DFT results

We ran RPBE ΔSCF on r2SCAN+rVV10 geometries on a surface Ru atom (bonded to 6 Al and 4 Ru, and to N of the adsorbate; 0.2 Å above the adsorbate-free surface's top heavy atom) beside reacted Co(CO)3(NO) (split into C2CoNO3 (on Al and Ru) and CO (on Ru)) on bare RuAl (110) substrate (adsorbed at an areal density of 1.00/nm²) (remark: its lab check passed, but had no case like this; other products may be lower) and found that its core-level Ru 3d5/2 binding-energy shift (relative to the substrate's own line) is 0.62 eV.